[DFT (r2SCAN)] La2OsRhSi4 [Amm2], uniaxially strained by +2% along [100]: largest Os–ligand distance in the first coordination shell = 2.417 Å, average lateral strain = -0.618 %